[transition-state theory on optB88-vdW//r2SCAN+rVV10] clean (110) surface of tungsten, reaction [C6H5O]* + MoCl5 → Cl* + [C6H5O]MoCl4* at a full inhibitor layer of phenol (bound by phenol → C6H5O* + ½ H2; 2.7 per nm²), surface cell area 1.48 nm², p = 10 Pa (remark: not checked against measurements; with estimated vibrations): base-10 logarithm of the per-site net rate in s⁻¹ at 250 °C, assuming no competing reactions = 4.1, base-10 logarithm of the per-site net rate in s⁻¹ at 400 °C, assuming no competing reactions = 4.1, base-10 logarithm of the per-site net rate in s⁻¹ at 550 °C, assuming no competing reactions = 4.0
[rev-vdW-DF2//r2SCAN+rVV10] amorphous Al2O3 with 7.2 OH per nm², reaction O-H* + WOCl4 → O-WOCl3* + HCl at a full inhibitor layer of (dimethylamino)trimethylsilane (bound by SiMe3(NMe2) + H* → SiC3H9* + C2H7N; 2.7 per nm²), 1.11 nm² cell (remark: not checked against measurements; one patch of a glass that a learned potential made; the slab has a lower form): TS energy relative to separated reactants = 0.75 eV, transition-state energy relative to the adsorbed state = 1.32 eV, change in transition-state energy on inhibition, inhibited minus uninhibited, most favourable site on each surface = 1.84 eV, reaction energy from the separated reactants to the adsorbed products = 0.51 eV, ΔE_rxn (separated reactants → separated products) = 0.48 eV
[transition-state theory on rev-vdW-DF2//r2SCAN+rVV10 (no better than guessing on published processes)] native oxide on Co (wurtzite CoO(0001), 5.7 bridging OH nm⁻²) versus amorphous SiO2 (4.1 OH nm⁻²), initial uptake of dicarbonyl(cyclopentadienyl)(ethyl)ruthenium with no inhibitor, precursor pressure of 10 Pa (remark: this method missed its lab check on sticking probabilities; first steps on ideal surfaces, not a film's selectivity; one patch of a glass that a learned potential made; the slab has a lower form; this approach missed its lab check on selectivity; this method nearly closes the oxide's gap; uptake on SiO2 is rough): decimal log of the ratio of uptake rates on oxidized Co and on SiO2 at 150 °C = -5.6, decimal log of the ratio of uptake rates on oxidized Co and on SiO2 at 250 °C = -4.7, decimal log of the ratio of uptake rates on oxidized Co and on SiO2 at 350 °C = -4.1
[HSE06-D3(BJ)//r2SCAN+rVV10] model native oxide of Mo: a-MoO3, 4.1 OH nm⁻², reaction C4H12NSi* + H2O → C4H13NOSi + H* at a full inhibitor layer of bis(dimethylamino)dimethylsilane (bound by SiMe2(NMe2)2 + H* → SiC4H12N* + C2H7N; 2.0 per nm²), 1.46 nm² periodic slab model (remark: r2SCAN+rVV10 missed its lab check on layers' densities and losses; from a constrained structure, not a true saddle; one patch of a glass that a learned potential made): transition-state energy relative to the adsorbed state = 0.75 eV, TS energy relative to separated reactants = -0.07 eV
[r2SCAN+rVV10] clean (0001) surface of cobalt, H2O adsorbed on a full inhibitor layer of 3-hexyne (bound by hexyne → C6H9* + ½ H2; 3.4 per nm²), 1.47 nm² periodic slab model (remark: this method missed its lab check on layers' densities and losses): E_ads of the molecule (negative = bound) = -0.23 eV
[rev-vdW-DF2//r2SCAN+rVV10] bare TiN(100), Mo(CO)6 adsorbed on a full inhibitor layer of (dimethylamino)dimethyl(octyl)silane (bound by SiMe2(nOct)(NMe2) → SiC12H28N* + ½ H2; 1.1 per nm²), less one molecule per cell,, 1.78 nm² cell (remark: not checked against measurements; its electronic state is in doubt): E_ads of the molecule (negative = bound) = -1.26 eV
[transition-state theory on rev-vdW-DF2//r2SCAN+rVV10] amorphous SiO2 with 4.1 OH per nm², bis(ethylcyclopentadienyl)ruthenium adsorbed on a full inhibitor layer of (dimethylamino)dimethyl(octyl)silane (bound by SiMe2(nOct)(NMe2) + H* → SiC10H23* + C2H7N; 2.8 per nm²), 1.45 nm² cell, gas at 10 Pa (remark: not checked against measurements; one patch of a glass that a learned potential made; the slab has a lower form; with estimated vibrations): log10 θeq of the intact molecule at 250 °C, neglecting reactions = -5.1
[transition-state theory on optB88-vdW//r2SCAN+rVV10] OH-covered wurtzite CoO(0001) (5.7 bridging OH/nm²) as a model for the native oxide on Co, dicarbonyl(cyclopentadienyl)(ethyl)ruthenium adsorbed, surface cell area 1.40 nm², p = 10 Pa (remark: not checked against measurements; this method nearly closes the oxide's gap): log10 θeq of the intact molecule at 250 °C, neglecting reactions = -6.8
[transition-state theory on r2SCAN+rVV10] bare NiSi(010), in the setting Pnma, whose b is the shortest axis, tricarbonyl(trimethylenemethane)ruthenium adsorbed on a full inhibitor layer of butanethiol (bound by BuSH → C4H9S* + H*; 4.4 per nm²), less one molecule per cell,, 1.13 nm² cell, gas at 10 Pa (remark: not checked against measurements; a better pose may have been missed; the reference layer relaxed to a lower form; the slab has a lower form; with estimated vibrations): log10 θeq of the intact molecule at 250 °C, neglecting reactions = -11.4
[transition-state theory on ωB97M-V//r2SCAN+rVV10] amorphous Si3N4 film surface with NH2 and NH site densities of 4.3 and 4.3 nm⁻², respectively, tetrakis(dimethylamido)hafnium adsorbed on a full inhibitor layer of octylphosphonic acid (bound by OctPO3H2 + NH2* → PC8H18O3* + NH3; 4.3 per nm²), surface cell area 1.16 nm², p = 10 Pa (remark: not checked against measurements; one patch of a glass that a learned potential made; the slab has a lower form; with estimated vibrations): log10 θeq of the intact molecule at 250 °C, neglecting reactions = -9.1
[transition-state theory on HSE06-D3(BJ)//r2SCAN+rVV10] amorphous WO3 with 4.1 OH per nm² (a model of tungsten's native oxide), carrying the product of Mo(PhEt)2 → Mo(PhEt)* + PhEt, H2 adsorbed, 1.46 nm² cell, gas at 10 Pa (remark: not checked against measurements; one patch of a glass that a learned potential made; the precursor's own reaction is doubtful): log10 θeq of the intact molecule at 250 °C, neglecting reactions = -7.6
[RPBE//r2SCAN+rVV10] clean (111) surface of platinum, reaction C2H3O2* → C2H2O + HO* at a full inhibitor layer of acetic acid (bound by AcOH → C2H3O2* + ½ H2; 7.2 per nm²), 1.67 nm² periodic slab model (remark: r2SCAN+rVV10 missed its lab check on layers' densities and losses; a higher saddle may lie on the way; the saddle may be that of another motion): Ea = 3.14 eV
[optB88-vdW//r2SCAN+rVV10] clean (111) surface of copper, (2,4-dimethylpentadienyl)(ethylcyclopentadienyl)ruthenium adsorbed on a full inhibitor layer of acetylacetone (enol) (bound by Hacac → C5H7O2* + ½ H2; 2.7 per nm²), less one molecule per cell,, 1.48 nm² periodic slab model (remark: not checked against measurements): E_ads of the molecule (negative = bound) = -1.31 eV
[transition-state theory on r2SCAN+rVV10] bare Mo(110), reaction MoF6 → MoF4* + F* + F* at a full inhibitor layer of trimethoxy(propyl)silane (bound by Si(nPr)(OMe)3 → SiC5H13O2* + CH2O* + ½ H2; 2.0 per nm²), less one molecule per cell,, 1.54 nm² cell, gas at 10 Pa (remark: not checked against measurements; an upper limit; with estimated vibrations): base-10 logarithm of the per-site net rate in s⁻¹ at 250 °C, assuming no competing reactions = 4.2, base-10 logarithm of the per-site net rate in s⁻¹ at 400 °C, assuming no competing reactions = 4.1, base-10 logarithm of the per-site net rate in s⁻¹ at 550 °C, assuming no competing reactions = 4.1
[HSE06-D3(BJ)//r2SCAN+rVV10] Si0.5Ge0.5(100)-(2×1), with one Cl on each dimer atom, reaction SiH3Cl → SiH3* + Cl* (opening one of the surface's Si-Ge bonds), 1.22 nm² cell (remark: not checked against measurements; one random arrangement of the alloy): reaction energy from the separated reactants to the adsorbed products = 0.98 eV
[transition-state theory on optB88-vdW//r2SCAN+rVV10] amorphous HfO2 with 6.7 OH/nm², reaction Hf(NMe2)4 → HfC8H24N4(H)* (in which the surface's O-H bond parts, with what it took from the surface in brackets; Hf(NMe2)4 = tetrakis(dimethylamido)hafnium) at a full inhibitor layer of (3-aminopropyl)triethoxysilane (bound by APTES + H* → SiC7H18NO2* + C2H6O; 1.7 per nm²), less one molecule per cell,, surface cell area 1.19 nm², p = 10 Pa (remark: not checked against measurements; from a constrained structure, not a true saddle; one patch of a glass that a learned potential made; the product can fall back, so it assumes a further step that takes 1 s; the reference layer relaxed to a lower form; with estimated vibrations): base-10 logarithm of the per-site net rate in s⁻¹ at 150 °C, assuming no competing reactions = 4.1, base-10 logarithm of the per-site net rate in s⁻¹ at 250 °C, assuming no competing reactions = 1.7, base-10 logarithm of the per-site net rate in s⁻¹ at 350 °C, assuming no competing reactions = -1.9
[transition-state theory on HSE06-D3(BJ)//r2SCAN+rVV10] hydroxylated monoclinic ZrO2(-111), with 4.5 bridging OH per nm², carrying the product of Ru(chd)(CO)3 → Ru(chd)(CO)2* + CO, H2 adsorbed, surface cell area 1.33 nm², p = 10 Pa (remark: not checked against measurements): log10 θeq of the intact molecule at 250 °C, neglecting reactions = -7.5
[transition-state theory on optB88-vdW//r2SCAN+rVV10] clean (0001) surface of ruthenium, reaction HfCp2Me2 → C12H15Hf* + H* (by C-H scission; HfCp2Me2 = bis(cyclopentadienyl)dimethylhafnium) at a full inhibitor layer of butanal (bound by butanal → C4H7O* + ½ H2; 3.8 per nm²), surface cell area 1.57 nm², p = 10 Pa (remark: not checked against measurements; assumes that the H is carried off; the inhibitors move aside, over an unknown barrier; with estimated vibrations): base-10 logarithm of the per-site net rate in s⁻¹ at 150 °C, assuming no competing reactions = -13.2, base-10 logarithm of the per-site net rate in s⁻¹ at 250 °C, assuming no competing reactions = -11.3, base-10 logarithm of the per-site net rate in s⁻¹ at 350 °C, assuming no competing reactions = -10.0
[r2SCAN+rVV10] clean (111) surface of iridium, full inhibitor layer of butanethiol (bound by BuSH → C4H9S* + ½ H2), 5.7 molecules per nm² in a 1.59 nm² surface cell: diameter of the largest gap after removing the most weakly bound molecule = 2.3 Å, vdW surface coverage fraction = 0.99, maximum opening diameter = 0.5 Å, average height of each molecule's highest atom above the surface = 7.6 Å
[transition-state theory on HSE06-D3(BJ)//r2SCAN+rVV10] amorphous InGaZnO4 with 6.9 OH per nm², reaction O-H* + Ru(tmm)(CO)3 → O-Ru(CO)3(tmm·H)* (Ru(tmm)(CO)3 = tricarbonyl(trimethylenemethane)ruthenium) at a full inhibitor layer of aniline (bound by aniline + OH* → C6H6N* + H2O; 4.3 per nm²), 1.16 nm² cell, gas at 10 Pa (remark: not checked against measurements; from a constrained structure, not a true saddle; one patch of a glass that a learned potential made; the slab has a lower form; with estimated vibrations): Arrhenius activation energy of the surface reaction starting from the adsorbed state at 250 °C = 3.77 eV, log10 of the surface reaction rate constant relative to the adsorbed state, k in s⁻¹, T = 250 °C = -23.5, log10 of the fraction of impinging molecules that react at 250 °C = -36.8
[transition-state theory on r2SCAN+rVV10] clean NiAl(110) surface, reaction MoO2Cl2 → MoO2Cl* + Cl* at a full inhibitor layer of butanethiol (bound by BuSH → C4H9S* + ½ H2; 6.5 per nm²), surface cell area 0.92 nm², p = 10 Pa (remark: not checked against measurements; a product has no bond to the surface, and might desorb; an inhibitor lifts off the surface, over an unknown barrier; from a constrained structure, not a true saddle; includes a rearrangement of the surface; the inhibitors move aside, over an unknown barrier; the top may be a constrained point on the way into the layer; with estimated vibrations): lg(k_rev/s⁻¹), T = 400 °C = 3.4
[transition-state theory on r2SCAN+rVV10] AlN(0001), with NH2 on three in four of the top Al atoms and NH3 on the rest, carrying the product of N-H* + Ru(EtCp)(NC4H4) → N-Ru(EtCp)* + pyrrole, H2 adsorbed, 1.00 nm² cell, gas at 10 Pa (remark: not checked against measurements; the polar slab has an unscreened field; the precursor's own reaction is doubtful): log10 θeq of the intact molecule at 250 °C, neglecting reactions = -7.5
[transition-state theory on rev-vdW-DF2//r2SCAN+rVV10] θ-TaN(0001) slab with a complete layer of NH sitting where the next N atoms would be, aniline adsorbed, 0.89 nm² periodic slab model (remark: not checked against measurements; a structure isn't fully relaxed; its electronic state is in doubt): Arrhenius activation energy for molecular desorption (250 °C) = 0.39 eV, log10 k_des (k_des in s⁻¹) for desorption of the intact molecule at 150 °C = 11.7, log10 k_des (k_des in s⁻¹) for desorption of the intact molecule at 250 °C = 12.6